## Ge3Si4C5 (space group P3m1, #156)
PET-OMat-S (machine-learned potential) results
remark: without LO-TO splitting
highest phonon wavenumber at q = 0 (without LO–TO splitting): 959 1/cm

## Sr2Cd3ZnGa4 (space group P-4m2, #115)
GGA-PBEsol results
remark: without LO-TO splitting
highest phonon wavenumber at q = 0 (without LO–TO splitting): 191 1/cm

## Co4PtCu (space group Pmm2, #25)
EAM (force field) results
remark: without LO-TO splitting
highest phonon wavenumber at q = 0 (without LO–TO splitting): 298 1/cm

## FePt2Mn (space group Pmmm)
r²SCAN results
remark: not the ground state; without LO-TO splitting
highest phonon wavenumber at q = 0 (without LO–TO splitting): 261 1/cm

## Hf6Bi2As (space group P-62m, #189)
GGA-PBEsol results
remark: without LO-TO splitting
highest phonon wavenumber at q = 0 (without LO–TO splitting): 272 1/cm

## Ru5Ir (space group Amm2, #38)
PET-OMat-S (machine-learned potential) results
remark: without LO-TO splitting
highest phonon wavenumber at q = 0 (without LO–TO splitting): 246 1/cm

## BaPbTi2O6 (space group Amm2), at 5 GPa
GGA-PBEsol results
remark: without LO-TO splitting
highest phonon wavenumber at q = 0 (without LO–TO splitting): 713 1/cm

## MgInSnP (space group P4mm, #99)
GGA-PBEsol results
remark: without LO-TO splitting
highest phonon wavenumber at q = 0 (without LO–TO splitting): 317 1/cm

## RuPtNi4 (space group C2/m)
MACE-MPA-0 (machine-learned potential) results
remark: without LO-TO splitting
highest phonon wavenumber at q = 0 (without LO–TO splitting): 221 1/cm

## VSnO4 (space group Pmn21)
GGA-PBEsol results
remark: without LO-TO splitting
highest phonon wavenumber at q = 0 (without LO–TO splitting): 724 1/cm

## Hg7Cu (space group I4/mmm, #139)
GGA-PBEsol results
remark: without LO-TO splitting
highest phonon wavenumber at q = 0 (without LO–TO splitting): 99 1/cm

## NiCo2CuAl4 (space group R-3m, #166)
MACE-MPA-0 (machine-learned potential) results
remark: without LO-TO splitting
highest phonon wavenumber at q = 0 (without LO–TO splitting): 323 1/cm